Computed values

When a van der Waals heterobilayer of ZnBr2 (CdI2 structure) on SnSe2, antiparallel, in AbC AcB stacking (sites lettered from the bottom, anions in capitals, strained to a common lattice) is calculated with DFT (LDA) (remark: not checked against measurements), the spacing of the atomic planes bounding the van der Waals gap is 3.057 Å, the electrostatic potential offset between vacuum plateaus (top minus bottom) is 160.6 mV, the rigid-layer shear (C) mode frequency is 15.1 cm^-1 and the rigid-layer LBM frequency is 28.4 cm^-1.